a WSeS/PtTeSe heterobilayer was studied in r2SCAN+rVV10, where its interface binding energy equals 16.1 meV Å⁻², its van der Waals gap equals 3.36 Å and its potential step due to the interface dipole equals -0.0466 eV.

Within r2SCAN+rVV10, a HfSe2/PdSe2 heterobilayer is found to have an interface binding energy of 14.1 meV Å⁻², a van der Waals gap of 3.30 Å and a potential step due to the interface dipole of 0.0334 eV.

a MgCl2/GeH heterobilayer was studied in r2SCAN+rVV10, where its interface binding energy equals 6.64 meV Å⁻², its van der Waals gap equals 2.66 Å and its potential step due to the interface dipole equals -0.0690 eV.

a PtSe2/MoSTe heterobilayer was studied in r2SCAN+rVV10, where its interface binding energy equals 16.7 meV Å⁻², its van der Waals gap equals 3.70 Å and its potential step due to the interface dipole equals 0.241 eV.

Within r2SCAN+rVV10, a ZrS2/MoS2 heterobilayer is found to have an interface binding energy of 15.6 meV Å⁻², a van der Waals gap of 3.31 Å and a potential step due to the interface dipole of 0.0391 eV.

a ZrS2/W0.75Mo0.25Te2 heterobilayer was studied in r2SCAN+rVV10 (remark: unreliable, as it has next to no gap), where its interface binding energy equals 15.9 meV Å⁻², its van der Waals gap equals 3.58 Å and its potential step due to the interface dipole equals 0.305 eV.

Within r2SCAN+rVV10, a ZrS2/WSSe heterobilayer is found to have an interface binding energy of 15.8 meV Å⁻², a van der Waals gap of 3.42 Å and a potential step due to the interface dipole of 0.122 eV.

a MoS2/GaSe heterobilayer was studied in r2SCAN+rVV10, where its interface binding energy equals 14.7 meV Å⁻², its van der Waals gap equals 3.51 Å and its potential step due to the interface dipole equals 0.0743 eV.

an AlOCl/Bi2Se3 heterobilayer was studied in r2SCAN+rVV10, where its interface binding energy equals 10.9 meV Å⁻², its van der Waals gap equals 3.38 Å and its potential step due to the interface dipole equals -0.0952 eV.

BN on PtSeTe was studied in r2SCAN+rVV10, where its interface binding energy equals 15.1 meV Å⁻², its van der Waals gap equals 3.63 Å and its potential step due to the interface dipole equals -0.248 eV.

an InOCl/GeI2 heterobilayer was studied in r2SCAN+rVV10, where its interface binding energy equals 8.68 meV Å⁻², its van der Waals gap equals 3.54 Å and its potential step due to the interface dipole equals 0.000885 eV.

Within r2SCAN+rVV10, a WSi2N4/Bi2Te2Se heterobilayer is found to have an interface binding energy of 16.2 meV Å⁻², a van der Waals gap of 3.53 Å and a potential step due to the interface dipole of -0.154 eV.

PtO2 on GaGeTe was studied in r2SCAN+rVV10, where its interface binding energy equals 15.3 meV Å⁻², its van der Waals gap equals 3.16 Å and its potential step due to the interface dipole equals 0.332 eV.

Within r2SCAN+rVV10, WSe2 on MoTeS is found to have an interface binding energy of 17.8 meV Å⁻², a van der Waals gap of 3.43 Å and a potential step due to the interface dipole of -0.108 eV.

a PtSe2/PtSSe heterobilayer was studied in r2SCAN+rVV10, where its interface binding energy equals 14.9 meV Å⁻², its van der Waals gap equals 3.44 Å and its potential step due to the interface dipole equals 0.0170 eV.

Within r2SCAN+rVV10, a WSTe/BiTeBr heterobilayer (remark: unreliable, as it has next to no gap) is found to have an interface binding energy of 13.8 meV Å⁻², a van der Waals gap of 3.65 Å and a potential step due to the interface dipole of -0.571 eV.

Within r2SCAN+rVV10, PbI2 on Sb2Te2Se is found to have an interface binding energy of 10.7 meV Å⁻², a van der Waals gap of 3.75 Å and a potential step due to the interface dipole of -0.0392 eV.

a MgBr2/MoSeTe heterobilayer was studied in r2SCAN+rVV10, where its interface binding energy equals 12.0 meV Å⁻², its van der Waals gap equals 3.83 Å and its potential step due to the interface dipole equals -0.0792 eV.

a CdBr2/BiITe heterobilayer was studied in r2SCAN+rVV10, where its interface binding energy equals 9.88 meV Å⁻², its van der Waals gap equals 3.63 Å and its potential step due to the interface dipole equals -0.0200 eV.

Within r2SCAN+rVV10, a phosphorene/InSe heterobilayer is found to have an interface binding energy of 15.1 meV Å⁻², a van der Waals gap of 3.48 Å and a potential step due to the interface dipole of 0.0366 eV.

Within r2SCAN+rVV10, LaOCl on GeI2 is found to have an interface binding energy of 9.79 meV Å⁻², a van der Waals gap of 3.54 Å and a potential step due to the interface dipole of -0.0139 eV.

Within r2SCAN+rVV10, AlOCl on SnSe2 is found to have an interface binding energy of 10.7 meV Å⁻², a van der Waals gap of 3.46 Å and a potential step due to the interface dipole of -0.0842 eV.

Within r2SCAN+rVV10, PtSeS on HfS2 is found to have an interface binding energy of 14.3 meV Å⁻², a van der Waals gap of 3.28 Å and a potential step due to the interface dipole of 0.0159 eV.

Within r2SCAN+rVV10, an AlOCl/W0.5Mo0.5S2 heterobilayer is found to have an interface binding energy of 13.4 meV Å⁻², a van der Waals gap of 3.39 Å and a potential step due to the interface dipole of -0.0949 eV.